Calculated properties

At the r2SCAN level, LaAgMo$_2$O$_8$ (silver lanthanum molybdate) (I$\bar{4}$) shows a crystal density of 5.63 g/cm³, an energy above the convex hull of competing phases of -32 meV atom⁻¹ and a cohesive energy per atom of 5.75 eV per atom.